DFT results

Q: What does DFT (LDA) give for KLiTlAs (R3m, rhombohedral)?
A: The heat of formation is -0.4 eV per atom.

Task: estimate the SevenNet-0 (machine-learned potential) result for Fe5Ir (Amm2, orthorhombic) (remark: doubtful: it relaxed to a cell whose proportions differ from the given one's by over 8%).
Answer: heat of formation -0.1 eV per atom

Task: estimate the DFT-PBEsol result for Pb2GeS3 (Amm2).
Answer: heat of formation -0.4 eV per atom

Q: What does DFT-HSE06 give for ordered Zn0.5Cd0.5S0.25Se0.75 (P-421m, tetragonal)?
A: The heat of formation is -0.8 eV per atom.

Q: What does DFT-PBEsol give for wurtzite-derived Zn2PN3?
A: The heat of formation is -0.5 eV per atom.

Task: estimate the TM result for Cr2FeN (P63/mmc).
Answer: heat of formation -0.1 eV per atom

Task: estimate the DFT-PBEsol result for Bi2S2Se (Pnnm).
Answer: heat of formation -0.3 eV per atom

Q: What does DFT-r2SCAN give for KAuS2O8 (P-1, triclinic) (remark: doubtful: it includes the strain energy of another functional's geometry)?
A: The heat of formation is -1.4 eV per atom.

Q: What does HSE06+D3(BJ) give for HfNbSnS6 (P-31c, trigonal) (remark: doubtful: it includes the strain energy of another functional's geometry)?
A: The heat of formation is -1.1 eV per atom.

Q: What does DFT-PBEsol give for Ag2CoSiTe4 (I-42m, tetragonal)?
A: The heat of formation is 0.1 eV per atom.

Q: What does r2SCAN+D3(BJ) give for VS3 (P-1)?
A: The heat of formation is -0.9 eV per atom.

Task: estimate the DFT (LDA) result for Ge7C (P-43m, cubic).
Answer: heat of formation 0.3 eV per atom

Q: What does vdW-DF2 give for K3SeO4F (I4/mcm, tetragonal) (remark: doubtful: it includes the strain energy of another functional's geometry)?
A: The heat of formation is -1.9 eV per atom.

Task: estimate the SCAN+rVV10 result for HfSnS2Se2 (Cm, monoclinic) (remark: doubtful: it includes the strain energy of another functional's geometry).
Answer: heat of formation -1.0 eV per atom

Task: estimate the rev-vdW-DF2 result for ScGe3BiTe6 (R3m, rhombohedral).
Answer: heat of formation -0.4 eV per atom

Task: estimate the r2SCAN+rVV10 result for NiSb2Se6 (C2/m, monoclinic).
Answer: heat of formation -0.1 eV per atom

Task: estimate the RPA@r2SCAN result for CrGa (Fd-3m, cubic).
Answer: heat of formation 0.2 eV per atom

Q: What does r2SCAN+rVV10 give for PtCoNiSi6 (Imm2, orthorhombic) (remark: doubtful: it includes the strain energy of another functional's geometry)?
A: The heat of formation is -0.4 eV per atom.

Q: What does DFT-PBEsol give for AgGaSeSO8 (C2/m, monoclinic) (ordered, space group C2/m, 0% unlike pairs)?
A: The heat of formation is -1.1 eV per atom.

Q: What does PET-OMAD-S (machine-learned potential) give for ordered Cd0.8Mg0.2S0.2Te0.8 (R3m, rhombohedral)?
A: The heat of formation is -0.5 eV per atom.

Task: estimate the DFT-r2SCAN result for V2Cr3Ru (R-3m, rhombohedral).
Answer: heat of formation 0.2 eV per atom

Task: estimate the DFT-PBEsol result for BaPbTi2O6 (Cm, monoclinic) (remark: doubtful: it relaxed to a cell whose proportions differ from the given one's by over 8%).
Answer: heat of formation -2.8 eV per atom

Q: What does DFT-PBEsol give for Mg3RuPd2Ge3 (P-62m, hexagonal)?
A: The heat of formation is -0.5 eV per atom.

Q: What does DFT (LDA) give for PtCuSn6 (R-3, rhombohedral) (remark: doubtful: it includes the strain energy of another functional's geometry)?
A: The heat of formation is -0.1 eV per atom.